rev-vdW-DF2 predicts that the indium tin sulfide InSnS<sub>3</sub> in C2/m (lattice fixed to that of InGeS<sub>3</sub>) has a mean electron mass of 0.26 electron masses.
DFT-HSE06 gives the cesium barium cadmium arsenide Cs<sub>2</sub>BaCdAs<sub>2</sub> in I4mm an energy relative to the P-4m2 order of 9.557 meV/atom.
DFT-HSE06 gives Cu2ScInO4 in R-3m a calculated band gap of 1.95 eV.
PET-OMat-S (machine-learned potential) predicts that the Mg-Sc-Ir compound MgSc<sub>2</sub>Ir in P4/mmm has an elastic constant C44 of 53.84 GPa, a Poisson's ratio (Hill average) of 0.318, a longitudinal speed of sound in a polycrystal of 3.862 km/s, a transverse speed of sound in a polycrystal of 1.997 km/s and an elastic Debye temperature of 243.5 K.
DFT-r2SCAN predicts that the titanium tantalum carbide TiTa<sub>3</sub>C<sub>4</sub> in C2/m has a mean distance from the Ti site to its 6 nearest neighbours of 2.207 Å.
DFT-HSE06 gives the titanium tin oxide TiSn<sub>3</sub>O<sub>8</sub> in Immm (biaxially strained by +2% in the (001) plane) (remark: doubtful: two programs disagree under PBEsol) an energy relative to the unstrained cell of 15.17 meV/atom.
SevenNet-0 (machine-learned potential) predicts that GeLa<sub>2</sub>Ru<sub>4</sub>Sb<sub>3</sub> in P-4m2 has an elastic constant C44 of 28.38 GPa, a Poisson's ratio (Hill average) of 0.403, a longitudinal speed of sound in a polycrystal of 4.272 km/s, a transverse speed of sound in a polycrystal of 1.725 km/s and an elastic Debye temperature of 209.9 K.
DFT-HSE06 gives the copper indium gallium sulfide Cu<sub>2</sub>InGaS<sub>4</sub> in I-42m (under 4.5 GPa pressure) a mean electron mass of 0.19 electron masses.